Simulation summary

Q: What does optB88-vdW//rev-vdW-DF2 give for the reaction Zr(CH3)2Cp2(g) + 2 SiHCl3(g) + 6 H2(g) → ZrSi2(s) + 6 C2H4(g) + 6 HCl(g) (remark: this method missed its lab check, putting depositions too far uphill)?
A: The ΔE_rxn (electronic) is 6.05 eV, the Gibbs reaction energy at 200 °C, all gases at 1 bar each is 3.83 eV, the Gibbs reaction energy at 300 °C, all gases at 1 bar each is 3.27 eV and the Gibbs reaction energy at 400 °C, all gases at 1 bar each is 2.73 eV.

Q: What does optB88-vdW//rev-vdW-DF2 give for the reaction Ni(EtCp)2(g) + SiH4(g) → NiSi(s) + EtCpH(g) + cyclo[C(CHCH3)CHCHCHCH](g) + 2 H2(g) (EtCpH: 1-ethylcyclopentadiene) (remark: this method missed its lab check, putting depositions too far uphill)?
A: The ΔE_rxn (electronic) is -0.79 eV, the Gibbs reaction energy at 200 °C, all gases at 1 bar each is -2.15 eV, the Gibbs reaction energy at 300 °C, all gases at 1 bar each is -2.40 eV and the Gibbs reaction energy at 400 °C, all gases at 1 bar each is -2.65 eV.